[PBEsol] HfTiNb8 [Cmmm]: a = 4.645 angstrom, b-axis lattice constant = 23.36 angstrom, cell parameter along the c axis = 3.267 angstrom, volumetric mass density = 9.083 g/cm3, nearest-neighbor distance averaged over all atoms = 2.819 angstrom, min. Nb–1NN distance = 2.791 angstrom
[HSE06] Zn2STe [P3m1]: a = 4.098 angstrom, cell parameter along the c axis = 13.39 angstrom, volumetric mass density = 4.952 g/cm3, nearest-neighbor distance averaged over all atoms = 2.449 angstrom, min. Te–1NN distance = 2.583 angstrom, first-shell Te bond distance (max.) = 2.656 angstrom
[r²SCAN] Ga2Al2N3P [Cmm2], biaxially strained by +0.5% in the (001) plane: a = 6.645 angstrom, b-axis lattice constant = 6.738 angstrom, cell parameter along the c axis = 4.657 angstrom, volumetric mass density = 4.243 g/cm3, nearest-neighbor distance averaged over all atoms = 1.997 angstrom, min. P–1NN distance = 2.197 angstrom
[r²SCAN] HfZr2SiO8 [I-42m], P = 5 GPa: a = 4.927 angstrom, cell parameter along the c axis = 10.34 angstrom, volumetric mass density = 6.843 g/cm3, nearest-neighbor distance averaged over all atoms = 1.876 angstrom, min. Zr–1NN distance = 2.020 angstrom, first-shell Zr bond distance (max.) = 2.020 angstrom
[r²SCAN] In7Sn2 [P-31m], biaxially strained by -0.8% in the (11-20) plane: a = 5.836 angstrom, cell parameter along the c axis = 7.965 angstrom, volumetric mass density = 7.303 g/cm3, nearest-neighbor distance averaged over all atoms = 3.291 angstrom, min. Sn–1NN distance = 3.294 angstrom, first-shell Sn bond distance (max.) = 3.399 angstrom
[r²SCAN] HfTiSnO6 [P312], at 3 GPa: a = 5.149 angstrom, cell parameter along the c axis = 4.425 angstrom, volumetric mass density = 7.209 g/cm3, nearest-neighbor distance averaged over all atoms = 1.986 angstrom, min. Sn–1NN distance = 2.083 angstrom, first-shell Sn bond distance (max.) = 2.083 angstrom
[r²SCAN] BiNbO4 [Cmc2_1], ε_[010] = +0.75%, uniaxial: a = 3.911 angstrom, b-axis lattice constant = 15.21 angstrom, cell parameter along the c axis = 5.642 angstrom, volumetric mass density = 7.239 g/cm3, nearest-neighbor distance averaged over all atoms = 2.016 angstrom, min. Bi–1NN distance = 2.262 angstrom; vs measured: unstrained BiNbO4 (phase not stated): density 7.297 g/cm³ (from XRD lattice parameters)
[r²SCAN] Nb3MoRu2 [Cmmm]: a = 4.484 angstrom, b-axis lattice constant = 13.48 angstrom, cell parameter along the c axis = 3.183 angstrom, volumetric mass density = 9.955 g/cm3, nearest-neighbor distance averaged over all atoms = 2.737 angstrom
[r²SCAN] Si7Ge9 [P3m1], ε_[0001] = +0.8%, uniaxial: a = 3.914 angstrom, cell parameter along the c axis = 26.09 angstrom, volumetric mass density = 4.079 g/cm3, nearest-neighbor distance averaged over all atoms = 2.403 angstrom, min. Si–1NN distance = 2.379 angstrom, first-shell Si bond distance (max.) = 2.429 angstrom
[r²SCAN] RbPbSbCl6 [P312], P = 0.5 GPa: a = 7.265 angstrom, cell parameter along the c axis = 6.731 angstrom, volumetric mass density = 3.385 g/cm3, nearest-neighbor distance averaged over all atoms = 2.758 angstrom, min. Sb–1NN distance = 2.668 angstrom, first-shell Sb bond distance (max.) = 2.668 angstrom
[r2SCAN+D3(BJ)] Hf2SnS2Se4 [P3m1]: a = 3.728 angstrom, cell parameter along the c axis = 18.34 angstrom, volumetric mass density = 6.438 g/cm3, nearest-neighbor distance averaged over all atoms = 2.625 angstrom
[r²SCAN] Be5Se2Te3 [I-4m2], P = 6 GPa: a = 3.778 angstrom, cell parameter along the c axis = 26.51 angstrom, volumetric mass density = 5.142 g/cm3, nearest-neighbor distance averaged over all atoms = 2.295 angstrom, min. Be–1NN distance = 2.232 angstrom, first-shell Be bond distance (max.) = 2.365 angstrom
[r²SCAN] RuCoAl [Cmcm], +1.6% biaxial strain in the (001) plane: a = 4.284 angstrom, b-axis lattice constant = 8.837 angstrom, cell parameter along the c axis = 4.184 angstrom, volumetric mass density = 7.841 g/cm3, nearest-neighbor distance averaged over all atoms = 2.470 angstrom, min. Co–1NN distance = 2.466 angstrom
[r²SCAN] ZrZnPb2 [P4/mmm], at 1.5 GPa: a = 4.666 angstrom, cell parameter along the c axis = 4.147 angstrom, volumetric mass density = 10.50 g/cm3, nearest-neighbor distance averaged over all atoms = 3.121 angstrom, ⟨dNN⟩ (Pb site, 12-fold coordination) = 3.181 angstrom
[r²SCAN] GaAl6As7 [R3m]: a = 4.015 angstrom, cell parameter along the c axis = 68.81 angstrom, volumetric mass density = 3.922 g/cm3, nearest-neighbor distance averaged over all atoms = 2.457 angstrom
[r²SCAN] B2PSb [R3m], ε_[11-20] = +1%, uniaxial: a = 3.478 angstrom, cell parameter along the c axis = 34.04 angstrom, volumetric mass density = 4.843 g/cm3, nearest-neighbor distance averaged over all atoms = 2.052 angstrom, min. Sb–1NN distance = 2.176 angstrom, first-shell Sb bond distance (max.) = 2.292 angstrom
[r²SCAN] MgScGa [P6_3/mmc]: a = 4.755 angstrom, cell parameter along the c axis = 5.877 angstrom, volumetric mass density = 4.011 g/cm3, nearest-neighbor distance averaged over all atoms = 2.810 angstrom
[r²SCAN] Ir4Co [I4/m]: a = 5.991 angstrom, cell parameter along the c axis = 3.803 angstrom, volumetric mass density = 20.14 g/cm3, nearest-neighbor distance averaged over all atoms = 2.656 angstrom, avg. distance from Co to its 12 NNs = 2.677 angstrom
[r²SCAN] cubic Mg2Ge: a = 6.367 angstrom, volumetric mass density = 3.120 g/cm3, nearest-neighbor distance averaged over all atoms = 2.757 angstrom, avg. distance from Mg to its 4 NNs = 2.757 angstrom; vs measured: a = 6.391 Å (fluorite or antifluorite), density 3.08 g/cm³ (antifluorite)
[r²SCAN] stannite Ag2ZnSnS4: a = 5.482 angstrom, cell parameter along the c axis = 12.20 angstrom, volumetric mass density = 4.783 g/cm3, nearest-neighbor distance averaged over all atoms = 2.411 angstrom; vs measured: a = 5.786, c = 10.829 Å (pirquitasite, stannite type); Ag2ZnSnS4 (pirquitasite, I-4): density 4.822 g/cm³ (calculated from X-ray cell, X-ray diffraction)
[HSE06] Na2BaO2 [P-3m1]: a = 3.911 angstrom, cell parameter along the c axis = 6.354 angstrom, volumetric mass density = 4.248 g/cm3, nearest-neighbor distance averaged over all atoms = 2.458 angstrom
[r²SCAN] LuFCl2 [C2/c], P = 12 GPa: a = 8.485 angstrom, b-axis lattice constant = 5.289 angstrom, cell parameter along the c axis = 6.542 angstrom, volumetric mass density = 6.465 g/cm3, nearest-neighbor distance averaged over all atoms = 2.351 angstrom, min. Cl–1NN distance = 2.622 angstrom
[r²SCAN] Zr3SiO [Cmcm]: a = 3.509 angstrom, b-axis lattice constant = 11.05 angstrom, cell parameter along the c axis = 8.505 angstrom, volumetric mass density = 6.398 g/cm3, nearest-neighbor distance averaged over all atoms = 2.377 angstrom
[r²SCAN] CuAu-type CuInSe2: a = 4.126 angstrom, cell parameter along the c axis = 5.777 angstrom, volumetric mass density = 5.678 g/cm3, nearest-neighbor distance averaged over all atoms = 2.474 angstrom; vs measured: CuInSe2 (chalcopyrite, I-42d): density 5.77 g/cm³